Formula & Functional & Remark & Result \\
\hline
tetragonal ZnGeP2(110)/cubic ZnS(110) heterostructure & r2SCAN+rVV10 with HSE06 band edges & not checked against measurements & valence offset (film less substrate) 1.26 eV; conduction offset (film less substrate) -0.27 eV \\
trigonal Te(10-10)/tetragonal MgSiAs2(001) heterostructure & r2SCAN+rVV10 with HSE06 band edges & - & valence offset (film less substrate) 0.54 eV; conduction offset (film less substrate) -0.81 eV \\
cubic ZnS(110)/tetragonal Si3Ge(112) [diamond structure (110)] heterostructure & r2SCAN+rVV10 & not checked against measurements & valence offset (film less substrate) -1.65 eV; conduction offset (film less substrate) 0.61 eV \\
tetragonal AgInS2(110)/tetragonal AlInAs2(112) [zincblende (110)] heterostructure, lattice match 2 & HSE & not checked against measurements & valence offset (film less substrate) -0.82 eV; conduction offset (film less substrate) -0.78 eV \\
cubic CdF2(111)/cubic Cs2TeBr6(111) heterostructure & r2SCAN+rVV10 with HSE06 band edges & - & valence offset (film less substrate) -2.27 eV; conduction offset (film less substrate) 0.51 eV \\
P4/nmm BiOF(001) on P42/mnm MgF2(100) & r2SCAN+rVV10 with HSE06 band edges & - & valence offset (film less substrate) 2.53 eV \\
tetragonal InGaP2(100) [zincblende (110)]/tetragonal Ga2AsP(100) [zincblende (110)] heterostructure & r2SCAN+rVV10 with HSE06 band edges & not checked against measurements & valence offset (film less substrate) -0.18 eV; conduction offset (film less substrate) -0.16 eV \\
I-42d CdSnAs2(110) on F-43m InP(110) & r2SCAN+rVV10 with HSE06 band edges & not checked against measurements & valence offset (film less substrate) 0.52 eV; conduction offset (film less substrate) -0.67 eV \\
rhombohedral KSmS2(0001)/monoclinic V2O5(001) heterostructure & r2SCAN+rVV10 with HSE06 band edges & 4f levels left out & valence offset (film less substrate) 2.20 eV; conduction offset (film less substrate) 2.46 eV \\
hexagonal Sc2O2S(0001)/orthorhombic LaYO3(110) heterostructure & r2SCAN+rVV10 with HSE06 band edges & - & valence offset (film less substrate) 1.43 eV; conduction offset (film less substrate) -1.68 eV \\
Pca21 HfO2(210) on R-3 CaPtF6(01-12) & r2SCAN+rVV10 with HSE06 band edges & - & valence offset (film less substrate) 1.01 eV; conduction offset (film less substrate) 2.40 eV \\
cubic InAs(110)/tetragonal HfO2(100) heterostructure & r2SCAN+rVV10 with HSE06 band edges & - & valence offset (film less substrate) 2.94 eV; conduction offset (film less substrate) -3.07 eV \\
rhombohedral RbSmSe2(10-14)/hexagonal MoTe2(0001) heterostructure & r2SCAN+rVV10 with HSE06 band edges & 4f levels left out & valence offset (film less substrate) -0.02 eV; conduction offset (film less substrate) 1.29 eV \\
cubic Ag3PO4(110)/cubic LiZnN(110) heterostructure & r2SCAN+rVV10 with HSE06 band edges & - & valence offset (film less substrate) -1.05 eV; conduction offset (film less substrate) -1.18 eV \\
tetragonal ZrO2(001)/orthorhombic CaNb2O6(010) heterostructure & r2SCAN+rVV10 with HSE06 band edges & - & valence offset (film less substrate) 0.17 eV; conduction offset (film less substrate) 0.58 eV \\
tetragonal Ga2AsP(001) [zincblende (100)]/tetragonal BaWO4(001) heterostructure & r2SCAN+rVV10 with HSE06 band edges & - & valence offset (film less substrate) 4.48 eV; conduction offset (film less substrate) 0.03 eV \\